{"compound": "M-phase (P21/c) ZrO2 (001) film with 6 layers of metal ions and vacuum on both sides", "system": "2×1 cell, bare, 1 Sn_Zr per 54 Å² cell, dopants in the outermost cation layer", "method": "r2SCAN on r2SCAN+rVV10 geometries", "remark": "the same calculation in r2SCAN+rVV10 missed its lab check", "segregation energy from the film's middle (negative if favorable) [eV per Sn]": -0.132}